Ni2Te3Zr (P2_1/m, no. 11) by rev-vdW-DF2 -> mean atomic volume 23.5 Å³ per atom
SbSc2Te (R-3m, no. 166), zirconium dopant on a scandium site (Zr_Sc), on 1 of 14 sublattice sites by r2SCAN meta-GGA -> a-axis lattice constant 4.154 Å, unit cell dimension c 20.51 Å, average nearest-neighbor distance at the 6-coordinate dopant site 2.964 Å, relative change in volume per atom -0.038 %
PtSSe3Ta (P3m1, no. 156) by rev-vdW-DF2 -> D(E) averaged from about 0.4 eV below to about 0.4 eV above EF 0.343 states/eV per atom
Si6TaTi2 (C222, no. 21), vanadium dopant on a tantalum site, on 1 of 4 sublattice sites by r2SCAN meta-GGA -> a-axis lattice constant 4.713 Å, lattice parameter b 8.154 Å, unit cell dimension c 6.537 Å, average nearest-neighbor distance at the 10-coordinate dopant site 2.628 Å, relative change in volume per atom -1.156 %
Ba2Bi2In3 (C2/m, no. 12), (1 0 0) slab, film thickness 17.3 Å by optB88-vdW (remark: doubtful: it includes the strain energy of another functional's geometry) -> surface energy per unit area 0.43 J/m²
CaN2Sn (R-3m, no. 166) by r2SCAN meta-GGA -> second-order elastic constant C44 94.65 GPa, Poisson's ratio from the Hill-averaged bulk and shear moduli 0.232, polycrystalline longitudinal elastic wave velocity vl 7.073 km s⁻¹, transverse elastic wave velocity in the polycrystal 4.181 km s⁻¹, θD from the mean sound velocity 584.4 K
MoO6TaV (P-42_1m, no. 113), (1 0 0) slab, film thickness 4.8 Å by GGA-PBEsol (remark: doubtful: differences from other cells or methods may come from unequal k-meshes, smearings or other settings) -> maximum spin magnetic moment on a single atom 0.796 μB
Te2Ti (P6_3mc, no. 186) by r2SCAN+D3(BJ) -> a-axis lattice constant 3.763 Å, unit cell dimension c 13.46 Å, mass density 6.098 g/cm³, average nearest-neighbor distance ⟨dNN⟩ 2.761 Å, average spacing between adjacent layers 6.732 Å; vs measured: Te2Ti (CdI2 type, P-3m1): density = 6.26 g/cm³ (X-ray diffraction)
MoNbW4 (C2/m, no. 12), (1 0 0) slab, film thickness 3.9 Å by SG4 -> computed band gap 0.00 eV
Al3O6Y (C2/c, no. 15), (1 0 0) slab, film thickness 9.6 Å by GGA-PBEsol -> surface energy per unit area 2.00 J/m²
ordered InAs0.8Sb0.2 (Imm2, no. 44) by GGA-PBEsol -> mean atomic volume 29.4 Å³ per atom
H2Ra2Te, (101)-cut slab, thickness ≈ 8 Å, indices referred to the ordered cell, I substituted for the outermost H by mTASK (remark: doubtful: the result may have an error that comes from the set-up or the analysis) -> computed band gap 3.94 eV
Al5As3InSb3 (P3m1, no. 156), silicon dopant on an antimony site (Si_Sb) (site 3 of 3), on 1 of 9 sublattice sites by r2SCAN meta-GGA (remark: doubtful) -> substitution energy 0.88 eV
ordered CdS0.75Te0.25 (Pm, no. 6), neutral vacancy on the cadmium sublattice (V_Cd) (site 2 of 4), 32-atom supercell, elemental reference states by TM (remark: doubtful: it includes the strain energy of another functional's geometry) -> defect formation energy 3.38 eV
Au5In (P2/m, no. 10) by GGA-PBEsol -> ΔHf -0.09 eV per atom
H4K2Pt (P4_2/mnm, no. 136), (1 0 0) slab, film thickness 13.9 Å by HSE06 hybrid DFT -> slab thickness between the outermost nuclei 13.29 Å, min. internuclear distance 1.640 Å